Simulation summary

r2SCAN predicts that orthorhombic SrBiO2Cl (Cmcm) (at T = 300 K) has a phonon frequency at which cumulative κ_lat reaches 50% of the total of 54 cm^-1 and a phonon frequency at which cumulative κ_lat reaches 90% of the total of 373 cm^-1. r2SCAN predicts that monoclinic Sc2O2(SeO3) (P21/c) (at T = 300 K) has a phonon frequency at which cumulative κ_lat reaches 50% of the total of 58 cm^-1 and a phonon frequency at which cumulative κ_lat reaches 90% of the total of 219 cm^-1. r2SCAN gives monoclinic Ca5Si2N6 (C2/c) (at T = 300 K) a phonon frequency at which cumulative κ_lat reaches 50% of the total of 103 cm^-1 and a phonon frequency at which cumulative κ_lat reaches 90% of the total of 378 cm^-1. r2SCAN+rVV10 predicts that trigonal Sr2CaSe3 (P-3m1) (at T = 300 K) has a phonon frequency at which cumulative κ_lat reaches 50% of the total of 75 cm^-1 and a phonon frequency at which cumulative κ_lat reaches 90% of the total of 127 cm^-1. r2SCAN gives spinel Mg2GeO4 (at T = 600 K) a phonon frequency at which cumulative κ_lat reaches 50% of the total of 107 cm^-1 and a phonon frequency at which cumulative κ_lat reaches 90% of the total of 300 cm^-1. r2SCAN+U predicts that monoclinic MnTiO4 (P21/c) (at T = 300 K) has a phonon frequency at which cumulative κ_lat reaches 50% of the total of 113 cm^-1 and a phonon frequency at which cumulative κ_lat reaches 90% of the total of 285 cm^-1. r2SCAN+rVV10 gives orthorhombic CsIn7S9 (Pmmn) (at T = 300 K) a phonon frequency at which cumulative κ_lat reaches 50% of the total of 41 cm^-1 and a phonon frequency at which cumulative κ_lat reaches 90% of the total of 125 cm^-1. r2SCAN predicts that monoclinic Ca3Ga2N4 (C2/m) (at T = 600 K) has a phonon frequency at which cumulative κ_lat reaches 50% of the total of 84 cm^-1 and a phonon frequency at which cumulative κ_lat reaches 90% of the total of 249 cm^-1.